DFT results

When WF6 adsorbed on amorphous Ta2O5 with 4.7 OH per nm² (coverage 0.79 per nm², intact) is calculated with r2SCAN+rVV10 (remark: one small patch, and a learned potential made the glass; the surface is metastable, as it has a lower form), the sum of the net atomic Bader charges over the adsorbate is -0.27 e and the ΔE_vac on adsorption is 1.01 eV.